Simulation summary

We ran r²SCAN on tetragonal ZrTiGa (P4/nmm, No. 129) and found that its resistivity times mean free path along worst axis is 34.2 ×10⁻¹⁶ Ω m² and its spin polarisation of current is 6 %. We ran r2SCAN+rVV10 on monoclinic BaLa<sub>5</sub>P<sub>6</sub> (C2/m, No. 12) and found that its resistivity times mean free path along worst axis is 31.1 ×10⁻¹⁶ Ω m².